Calculated properties

| compound | system | functional | remark | result |
|---|---|---|---|---|
| unpassivated (010)-oriented NiSi (Pnma axes, with b the smallest lattice constant) | reaction aniline → C6H6N* + H* (by C-H scission), 1.13 nm² supercell, gas pressure 10 Pa | transition-state theory on r2SCAN+rVV10 | this method missed its lab check on sticking probabilities; the slab has a lower form; with estimated vibrations | log10 of the prefactor of the reaction from the adsorbed state in s⁻¹ at 250 °C 12.9; lg(k/s⁻¹) for the reaction starting from the adsorbed state, 250 °C 1.0 |
| interstitial O segregated to the (103)[010] STGB of C11b-structured WSi2 | solute coverage of one atom per 1.00 nm² | PBEsol | not checked against measurements | free-surface minus interface segregation energy per solute atom (Rice-Wang, negative = embrittling), with the most stable site on either fracture surface -3.28 eV |
| copper atom in place of scandium at the Σ5 [001](310) symmetric tilt grain boundary in L12 Al3Sc | solute coverage of one atom per 1.06 nm² | RPBE | not checked against measurements; the solute relaxes over 1 Å off that site | E_seg,min (from a substitutional site in bulk Al3Sc, negative if bound) -0.80 eV |
| the third transition state in the aqueous cleavage of the Si-O bond of Si(OSiH3)(OH)F-OSiH3 (a cluster model of SiO2) by water (helped by H3PO4) | 3 further explicit waters, etchant at 1 mol/L, associative path; at this point: H transfer | B3LYP-D4/C-PCM | - | Si-O bond distance (bond to the leaving group) 1.855 Å; imaginary frequency magnitude 515 cm^-1 |